Computed values

* Ga4Te5Se (P1): r2SCAN mean electron effective mass 0.27 m_e
* trigonal CsCaSbCl₆ (P312, #149): PBEsol mean electron effective mass 1.25 m_e
* rhombohedral lutetium oxyfluoride (LuOF) (R3̄m, #166): r2SCAN+rVV10 (remark: doubtful) mean electron effective mass 0.42 m_e
* BaMgAsH (P3m1): r2SCAN+D3(BJ) (remark: doubtful) mean electron effective mass 0.30 m_e
* monoclinic ScIn₂Al₂N₅ (Cm, #8): HSE06 mean electron effective mass 0.28 m_e
* tetragonal ordered Cs₀.₅Li₀.₅I (P4/nmm, #129): r2SCAN mean electron effective mass 0.45 m_e
* orthorhombic Sc₂AgAuSn₂S₈ (Imm2, #44): SOGGA11 (remark: doubtful: the gap is so narrow that the bands may be inverted) mean electron effective mass 0.19 m_e
* monoclinic InAlS₃ (C2/m, #12): HISS+SOC mean electron effective mass 0.32 m_e
* rhombohedral Hg₄SrZn₃O₈ (R3̄m, #166): HSE06 mean electron effective mass 0.41 m_e
* tetragonal Sr₄PbSe₅ (I4/m, #87): BEEF-vdW mean electron effective mass 0.26 m_e
* AlGaNb2O8 (Cm): r2SCAN (remark: doubtful) mean electron effective mass 1.47 m_e
* monoclinic SnWMoS₆ (Cm, #8): mBEEF mean electron effective mass 1.08 m_e
* trigonal AlGeO₃ (P3̄1m, #162): HSE06 mean electron effective mass 0.41 m_e
* triclinic CuAgAl₂S₂Te₂ (P1, #1): r2SCAN mean electron effective mass 0.18 m_e
* trigonal GaSiO₃ (P3̄1m, #162): r2SCAN mean electron effective mass 0.40 m_e
* trigonal Ra₂SrCd₆As₆ (P3̄1m, #162): TASK mean electron effective mass 0.15 m_e
* triclinic Mg₂Cd₄SSe₅ (P1, #1): HLE17 mean electron effective mass 0.21 m_e
* monoclinic ordered HfS₁.₅Se₀.₅ (Pm, #6), free-standing 2D crystal, 2L: MGGAC (remark: doubtful) mean electron effective mass 0.47 m_e
* orthorhombic CaV₂O₅ (Cmcm, #63): HSE06 mean electron effective mass 2.96 m_e
* TaNO (C2/m): mBJ mean electron effective mass 1.36 m_e
* monoclinic SnZrBr₆ (C2/m, #12), free-standing 2D crystal, 1-layer-thick film: LDA mean electron effective mass 0.55 m_e
* GaB4As5 (Imm2): LAK (remark: doubtful) mean electron effective mass 0.30 m_e
* triclinic K₂Sb₂STe₃ (P1, #1): mBEEF mean electron effective mass 0.44 m_e
* triclinic Re₂SSeTe₂ (P1̄, #2), free-standing 2D crystal, 2L: rVV10 mean electron effective mass 1.54 m_e
* BaSr3Sn2Te6 (P1): r2SCAN (remark: doubtful) mean electron effective mass 0.25 m_e
* Zn3As2O8 (P-1): PBEsol+U mean electron effective mass 0.31 m_e
* monoclinic GaAlSe₃ (C2/m, #12), free-standing 2D crystal, 2L: HSE06+D3(BJ) (remark: doubtful) mean electron effective mass 1.16 m_e
* orthorhombic AgCoF₄ (Cmmm, #65): HSE06 (remark: not the ground state; doubtful) mean electron effective mass 6.28 m_e
* orthorhombic RbLiH₂Br₄ (I222, #23): PBEsol mean electron effective mass 0.37 m_e
* monoclinic Cu₄Zn₂Si₂S₆TeSe (Pm, #6): r2SCAN mean electron effective mass 0.22 m_e
* rhombohedral AgSCO₃F₃ (R3̄, #148): r2SCAN+D3(BJ) mean electron effective mass 1.13 m_e
* orthorhombic Fr₉BiSb₂ (Immm, #71): r2SCAN mean electron effective mass 0.10 m_e